First-principles data

Compound & Space group & Theory & Result \\
\hline
InSr$_{6}$Ba$_{3}$ & No. 11 & DFT-r2SCAN & Sr–In nearest-neighbor distance 3.45 Å; Ba–Sr nearest-neighbor distance 3.96 Å; minimum Ba–Ba interatomic distance 4.05 Å \\
RbLiBaCl4 & P21/m & r2SCAN+SOC & SOC-induced valence-band spin splitting 0.00 meV; linear-in-k valence-band spin-splitting parameter 0.00 eV Å; spin-splitting energy ΔE (CB) 0.00 meV; coefficient α of the linear-in-k spin splitting in the conduction band 0.00 eV Å \\
Hg$_{3}$As$_{2}$Br$_{2}$ & No. 2 & DFT-HSE06 & calculated bandgap energy 1.45 eV \\
SnNiTb & No. 62 & DFT-r2SCAN & Tb 5d orbital occupancy per atom 2.2; normalized first moment of the occupied Tb 5d projected density of states about E$_{F}$ -2.32 eV; Ni 3d orbital occupancy per atom 8.9; normalized first moment of the occupied Ni 3d projected density of states about E$_{F}$ -1.67 eV; Sn 5s orbital occupancy per atom 1.3; normalized first moment of the occupied Sn 5s projected density of states about E$_{F}$ -7.83 eV \\
ScYCS & No. 186 & DFT-HSE06 & calculated smallest valence-to-conduction band separation at the same k-point 1.18 eV; calculated energy gap including spin-orbit interaction 0.58 eV \\
Ag$_{4}$Y$_{3}$La & No. 123 & DFT-r2SCAN & small-sphere absorption in water over the 400–700 nm range 31 μm²/μm³; small-sphere absorption in water over the 700–1350 nm range 7.3 μm²/μm³ \\
SnRh$_{2}$Ba & No. 59 & DFT-r2SCAN & real part of the dielectric function at 633 nm 1.3; absorptive part ε$_{2}$ of the complex permittivity for 633 nm light 15 \\
AlBe$_{2}$RbF$_{8}$ & No. 166 & DFT-r2SCAN & DOS effective mass m$_{d}$* of the conduction band 0.62 m_e; conduction band effective density of states N$_{c}$ at 300 K 1.2e+19 cm⁻³; CB1–CB2 separation 2.34 eV; hole mass 8.6 m_e; effective hole mass for density of states calculations 12 m_e; 300 K effective density of valence-band states N$_{V}$ 1e+21 cm⁻³ \\